DFT results

- TaWMo2S8 (P3m1): LAK (remark: doubtful: it includes the strain energy of another functional's geometry) energy of formation -1.0 eV/atom
- HfIr3, (111) thin film, around 9 angstroms thick, outermost hafnium swapped out for tantalum: LDA work function 5.4 eV
- TiSi (Cmmm), (100) surface, 9.0 Å film: PBEsol surface energy 1.8 J/m2
- HfTiN2 (P4/mmm), neutral N interstitial, 32-atom cell, from the pure elements: PBEsol defect formation energy 2.3 eV
- ordered Ge0.75Si0.25 (P63mc, #186), substitutional B on the Ge site (next to 1 Ge and 3 Si), -1.6% biaxial strain in the (0001) plane, 1/24 doping: PET-OMat-S (machine-learned potential) substitution energy 0.5 eV
- IrO2, (100) thin film, around 11 angstroms thick, outermost oxygen swapped out for sulfur: PBE density of states within about 0.2 eV of the Fermi level 0.624 states/eV per atom
- HfSn3O8 (C2/m, #12): SevenNet-l3i5 (machine-learned potential) energy of formation -2.1 eV/atom
- Mg3H2Cl4 (I4/mmm): PBEsol bulk modulus 27 GPa
- WMoGeSi3 (Amm2), (010) surface, 9.2 Å film: PBE surface energy 2.0 J/m2
- PbSe, (001) thin film, around 9 angstroms thick, outermost lead swapped out for tin: LDA ionization energy 4.6 eV
- α-WO3 (P4/ncc, #130): HSE06 calculated smallest direct gap 2.355 eV; vs observed: WO3 (P21/c): smallest direct gap 3.5 eV (direct optical gap, photoelectrochemical)
- W3MoSe4Te4 (Pm), Sb substituting for W (next to 4 Se, 2 Te and 2 W), 1 in 6: SevenNet-0 (machine-learned potential) (remark: doubtful: it includes the strain energy of another functional's geometry) substitution energy 1.4 eV